Calculated properties

crystal & space group & system & method & remark & result \\
\hline
clean NiAl(110) & - & surface Ni atom (bonded to 6 Al and 4 Ni, and to Si and I of the adsorbate; 0.1 Å above the adsorbate-free surface's top heavy atom) beside reacted SiI4 (split into Si (on Al and Ni) and 4 × I (on Al and Ni)), coverage 1.08 × 10¹⁴ cm⁻² & PBEsol ΔSCF on r2SCAN+rVV10 geometries & its lab check passed, but had no case like this; other products may be lower & E$_{B}$(Ni 2p3/2) (E$_{F}$ = 0, calibrated to one experimental line) 852.83 eV; Ni 2p3/2 relative binding energy (substrate line set to zero) -0.04 eV \\
O + Ga system (two neutral atoms in free space) & - & vs. E$_{cm}$, classical scattering on the repulsive part of V(r), lowest state found & scalar-relativistic Hartree-Fock & not checked against measurements & diffusion cross section at 100 eV 2.39 Å²; diffusion cross section at 300 eV 1.34 Å²; diffusion cross section at 1000 eV 0.636 Å²; diffusion cross section at 3000 eV 0.288 Å² \\
HfSi & No. 62 & O$_\text{i}$ center & RPBE + defect scattering theory & not checked against measurements; only the initial slope, as a whole at.% may add far less; spin-orbit coupling would change it & direction-averaged residual resistivity per atomic percent in the dilute limit 33.0 μΩ cm per at.% \\
gas-phase dissociative ionization e⁻ + EtCHO → CH3CHCHO + H⁺ + 2 e⁻ & - & parent molecule: propanal & r2SCAN-D4//ωB97X-D3(BJ) & - & thermochemical threshold E$_{th}$(0 K) 17.13 eV \\
the aqueous cleavage of the Ti-O bond of Ti(OH)2F-OTi(OH)3 (a cluster model of TiO2) by HF & - & 3 further explicit waters, etchant at 1 mol/L, a path on which the metal first binds the new group & ωB97M-V/SMD//B3LYP-D4 & this method missed its lab check; the change with temperature is unreliable; the metal has fewer neighbors than in many solids, so may react far more easily than its film; the metal may hold too few waters; ωB97M-V's barriers on metals are below measured ones; forms with a further bridge, which can be much lower, were left out & Gibbs free energy barrier at 80 °C (largest rise from the reactants or any preceding minimum) 46.6 kJ/mol; log₁₀(k$_{TST}$/s⁻¹) per bond (80 °C, [etchant] = 1 M) 6.0 \\
reduced-density amorphous InGaZnO$_{4}$ (ρ = 4.75 g cm⁻³) & - & In atom (neighbours O at 2.03, 2.07, 2.12, 2.19 and 2.27 Å; nearest metal Zn at 2.98 Å; 4.43 Å from the defect) at interstitial H (charge 0; as H on metal; nearest metals Zn at 1.6 Å, Ga at 3.5 Å, Ga at 4.1 Å, Ga at 4.2 Å and In at 4.4 Å) & HSE06 on r2SCAN geometries & a learned potential made the glass; this method's Ga and In couplings were 30 to 70% too small in two measured radicals; the isotropic part lacks core polarization; this form is never the stable one in HSE06 & isotropic part of the ¹¹⁵In hyperfine tensor -57.1 MHz; weakest principal hyperfine coupling to the indium-115 nucleus -52.7 MHz; principal ¹¹⁵In hyperfine coupling constant of intermediate magnitude -59.0 MHz; largest-magnitude principal value of the ¹¹⁵In hyperfine tensor -59.6 MHz \\
+3.0% biaxially strained clean GaN(10$\bar{1}$0) & - & neutral Si atom on Ga's site, in-plane supercell area 1.40 nm² & HSE06-D3(BJ)//r2SCAN+rVV10 & r2SCAN+rVV10 missed its lab check; its electronic state is in doubt; may include the trapping of the dopant's carrier & E(top layer) − E(layer 6) -0.23 eV; segregation energy from the sixth atomic layer to the second atomic layer, negative if favourable -1.05 eV; E$_{seg}$(6→3), negative = favourable -0.16 eV; segregation energy from the sixth to the fourth atomic layer, negative if favourable -0.22 eV \\
Cl substituting for Mo at the (211) twin boundary in C11b MoSi$_{2}$ & - & substituted for the most compressed Mo atom, one solute atom per 0.85 nm² of grain boundary & DFT (r2SCAN) & not checked against measurements & energy change on moving the solute from a substitutional site in bulk MoSi$_{2}$ to the segregation site -1.42 eV \\
Si & No. 227 & Fe dopant on the Si lattice site at the Shockley partial with 90° between its line and Burgers vector, Burgers vector 1/6⟨112⟩, line along ⟨110⟩, glide plane (111), core structure: glide set, with the double-period reconstruction, one defect per 15.4 Å of line & HSE06 on r2SCAN geometries & the same calculation in r2SCAN missed its lab check & dislocation binding energy of the defect with charge -1, positive if attractive 1.00 eV; dislocation binding energy of the defect with charge 0, positive if attractive 1.01 eV \\
single Hf atom on suspended 1H-MoS$_{2}$ monolayer with a 21.8° 5-7 tilt grain boundary having Mo-Mo bonds & - & adsorbed state, relaxed & r2SCAN+rVV10 & - & net atomic charge of Hf from Bader analysis 1.57 e; m$_{Hirshfeld}$(Hf) 0.41 Bohr magnetons; total spin moment of the cell 2 Bohr magnetons; shortest Hf–S interatomic distance 2.40 Å; shortest Hf–Mo interatomic distance 2.67 Å \\
bare Mo(110) versus AlN(0001), with NH2 on three in four of the top Al atoms and NH3 on the rest & - & initial uptake of MoCl5 after the inhibitor butylphosphonic acid (100 Pa; a full layer wherever it stays), precursor at 10 Pa & transition-state theory on r2SCAN+rVV10 (no better than guessing on published processes) & this method missed its lab check on sticking probabilities; first steps on ideal surfaces, not a film's selectivity; the limits are for a further step that takes 1 s or no time; this approach missed its lab check on selectivity & lower limit of log10 of the uptake-rate ratio Mo(110)/AlN at 250 °C -34.4; upper limit of the log10 uptake-rate ratio Mo(110)/AlN at 250 °C 3.2 \\
one adsorbed Cu atom on a (110)-oriented W substrate compressed by 3% along both in-plane directions & - & - & r2SCAN+rVV10 & not checked against measurements & minimum activation energy for surface diffusion by hopping 0.306 eV \\
amorphous Si$_{3}$N$_{4}$ with 4.3 NH$_{2}$ and 4.3 NH per 100 Å² of surface & - & reaction N-H* + Ru(EtCp)(dmpd) → N-Ru(dmpd)* + EtCpH (Ru(EtCp)(dmpd) = (2,4-dimethylpentadienyl)(ethylcyclopentadienyl)ruthenium) at a full inhibitor layer of acetylacetone (enol) (bound by Hacac + NH2* → C5H7O2* + NH3; 3.4 per nm²), less one molecule per cell,, in-plane cell area 1.16 nm² & r2SCAN+rVV10 & not checked against measurements; its edge-sharing tetrahedra may be unusually reactive; one patch of a glass that a learned potential made; the slab has a lower form & reaction energy including product desorption, relative to the separated reactants 2.42 eV \\
F in an interstitial site at the commensurate RuAl(110)/TiN(111) interface with N termination on the TiN side & - & Γ = 1/1.64 atoms/nm², 13:21 interface supercell, twisted by 11.3°, TiN lattice strained 1.7% and -1.2% & DFT (r2SCAN) & this method missed its lab check; an idealized interface, with no sites tried inside the TiN; a lower, rearranged form isn't counted; the host has moments that may be an artifact & Rice-Wang change in work of separation per solute atom, solute on the TiN fracture surface (negative if embrittling) -3.11 eV; change in work of separation per unit area, solute on the TiN fracture surface -0.30 J/m² \\
3C-SiC & No. 216 & O$_\text{i}$ center, lowest-energy state along the hop path & hybrid DFT (HSE06) & depends on the cell's size; not checked against measurements & lowest eigenvalue of the elastic dipole tensor in charge state 0 (positive for lattice expansion) 2.7 eV; P$_{2}$ (q = 0), elastic dipole tensor eigenvalue with P$_{1}$ ≤ P$_{2}$ ≤ P$_{3}$ (positive for expansion) 5.6 eV; highest principal component of the elastic dipole tensor, P$_{max}$ (charge state 0, positive for expansion of the host) 35.3 eV \\
oxygen vacancy near the a-HfO$_{2}$/a-SiO$_{2}$ interface & - & 1.2 Å into the amorphous HfO2 from interface 1, total charge 0, reaction: the O vacancy + H2 → 2 H on its cations & DFT (r2SCAN) & one path at one site in one model; the H2 is bound to the site; not checked against measurements & E$_{TS}$ − E$_{IS}$ 0.09 eV; E$_{a}$,rev 1.91 eV; reaction energy, ΔE -1.81 eV \\
polar Pca2₁ phase of ZrO$_{2}$ with 18.8 cat.% Yb and compensating vacancies on 4.69% of O sites & - & zero external stress, one Zr$_{26}$Yb$_{6}$O$_{61}$ SQS supercell, one domain, index 1 for the long axis and 3 for the polar axis, pointing along P relative to fluorite & DFT (LDA) & not checked against measurements; the polar phase is strongly distorted & elastic constant C$_{44}$ 63 GPa; elastic constant C$_{55}$ 63 GPa; elastic constant C$_{66}$ 77 GPa \\
H interstitial in an amorphous In-Ga mixed oxide (In:Ga = 1:1 by moles of metal) & - & Ga-bound H in charge state -1, bond length 1.56 Å, min. H···O separation 2.44 Å & DFT (r2SCAN) & a learned potential made the glass; this method's wavenumbers just missed their lab check & highest harmonic wavenumber of H 1905 cm^-1; Q$_{B}$(H) -0.42 e \\
loss of Cl⁻ from WClBr₄ on gas-phase electron attachment to leave neutral WBr₄ & - & - & ωB97M-V//ωB97X-D3(BJ) & not checked against measurements & thermochemical threshold E$_{th}$(0 K) -1.04 eV \\
Si$_{32}$C$_{16}$O$_{48}$H$_{32}$ model of organosilicate glass (SiCOH) in which one bridge in four is CH$_{2}$ & - & one Ar atom, geometry: transition state, site: bottleneck of one cell, ring atoms: 11 Si, 3 C, 8 O, center to nearest atom of undisturbed glass: 0.89 Å, closest contact: Ar–H 2.37 Å & r2SCAN+rVV10 & the glass is a bond-switching model & Bader effective charge of argon -0.02 e; maximum displacement d$_{max}$ of any glass atom 1.88 Å; strain energy E$_{strain}$ of the host glass 0.59 eV \\
*SiH$_{2}$OC(CF$_{3}$)(CHC(CF$_{3}$)(O)) dissociation to *hfac + *SiH$_{2}$ on Cu(111) & - & hfac: hexafluoroacetylacetonate & r2SCAN+rVV10//rev-vdW-DF2 & not checked against measurements & energy of reaction with all species adsorbed separately 0.39 eV \\
wurtzite ZnO & P63mc & Ga on Zn's site next to a vacancy of Zn, charge 0, spin 1/2, about C1 symmetry, nucleus: O with 4 Zn at 1.96 to 1.99 Å, 3.01 Å from the atom with the most spin, the higher in isotropic coupling's size of 2 such & DD-PBE0 on HSE06 geometries & - & ¹⁷O isotropic hyperfine coupling constant -4.02 MHz; b(¹⁷O) in A∥ = a + 2b -6.04 MHz; electric quadrupole interaction constant eQV_zz/h of O-17 -0.57 MHz; integrated spin magnetization in the atom's Voronoi volume 0.033 electrons \\
the reaction CH3C(CH3)OH* → CH3C(CH2)OH* + H* on Ru(0001) & - & - & r2SCAN+rVV10//rev-vdW-DF2 & not checked against measurements & energy of reaction with all species adsorbed separately -0.63 eV \\
a-SiO$_{2}$ with a surface OH coverage of 4.1 per nm² & - & tetrakis(ethylmethylamido)hafnium adsorbed, in-plane cell area 1.45 nm² & r2SCAN+rVV10 & one patch of a glass that a learned potential made; the slab has a lower form & adsorption-induced change in cell dipole moment, positive with the positive end outward 0.72 e Å; ZPVE contribution to the adsorption energy 0.09 eV; adsorption entropy from harmonic vibrational frequencies at 250 °C and 1 bar -269 J/(mol K) \\
gas-phase dissociation MeNHNH2 → NH2NHCH2 + H & - & parent molecule: methylhydrazine & CCSD(T)//ωB97X-D3(BJ) & not checked against measurements & BDE(0 K) 3.94 eV \\
gas-phase dissociative ionization e⁻ + CuH(vtms) → CuH + SiMe3(vinyl)⁺ + 2 e⁻ & - & vtms: vinyltrimethylsilane & r2SCAN-D4//ωB97X-D3(BJ) & not checked against measurements & thermochemical threshold E$_{th}$(0 K) 10.31 eV \\
a-Al$_{2}$O$_{3}$ with a surface OH coverage of 7.2 per nm² & - & reaction EtSH → SEt* + H* (by S-H scission; EtSH = ethanethiol), in-plane cell area 1.11 nm², pressure of the gas 10 Pa & transition-state theory on ωB97M-V//r2SCAN+rVV10 & r2SCAN+rVV10 missed its lab check on sticking probabilities; one patch of a glass that a learned potential made; the product can fall back, so it assumes a further step that takes 1 s; the slab has a lower form; with estimated vibrations & log10(net TOF / s⁻¹) at 150 °C, without competing reactions -11.7; log10(net TOF / s⁻¹) at 250 °C, without competing reactions -12.1; log10(net TOF / s⁻¹) at 350 °C, without competing reactions -12.4; log10(net TOF / s⁻¹) at 450 °C, without competing reactions -12.6 \\
HfP$_{2}$ & No. 62 & relaxed using the r2SCAN functional, b the shortest axis and c the longest & HSE06 + Boltzmann transport with a constant mean free path & the same calculation in r2SCAN missed its lab check; the mean Hall coefficient's sign depends on the scattering that is assumed; so anisotropic that a polycrystal's value can lie far from the mean & effective carrier density derived from the magnitude of the averaged Hall coefficient at 295 K 1.03 ×10²² cm⁻³; Hall-effect mobility at 295 K per nm of carrier mean free path 0.908 cm² V⁻¹ s⁻¹ \\
gas-phase dissociation ZnMe(NMe2) → ZnMe + NMe2 & - & - & PBE0-D3(BJ)//ωB97X-D3(BJ) & not checked against measurements & BDE(0 K) 2.80 eV \\
MnP-type PtGe & - & relaxed using the r2SCAN functional, b the shortest axis and c the longest & DFT (r2SCAN) & - & Sharvin conductance per unit area through the (001) plane 0.382 ×10¹⁵ S/m²; Sharvin conductance per unit area through the (100) plane 0.381 ×10¹⁵ S/m²; Sharvin conductance per unit area through the (010) plane 0.431 ×10¹⁵ S/m²; Sharvin conductance per unit area through the (110) plane 0.431 ×10¹⁵ S/m²; Sharvin conductance per unit area through the (101) plane 0.400 ×10¹⁵ S/m²; Sharvin conductance per unit area through the (011) plane 0.426 ×10¹⁵ S/m² \\
otherwise clean GaN(10$\bar{1}$0) surface & - & reaction In(CH3)2* → InCH3* + CH3* (decomposition of an adsorbed fragment; the group's CH3 moves to a surface Ga atom that is three or more bonds from its site, and its In atom bonds to a surface N atom that is two bonds from its site) at two bonded surface atoms (Ga-H and N-In(CH3)2), in-plane supercell area 1.32 nm² & HSE06-D3(BJ)//r2SCAN+rVV10 & r2SCAN+rVV10 missed its lab check on barriers; the surface rearranged as it relaxed & reaction barrier 0.13 eV; E$_{a}$,rev 0.37 eV \\
clean TiN(100) & - & reaction SiMe2(nBu)(NMe2) → C8H20NSi* + H* (by C-H scission, with the H going to the surface's N; SiMe2(nBu)(NMe2) = butyl(dimethylamino)dimethylsilane), in-plane cell area 1.16 nm² & RPBE//r2SCAN+rVV10 & not checked against measurements & reaction energy with the products still adsorbed, referenced to the separated reactants 2.02 eV \\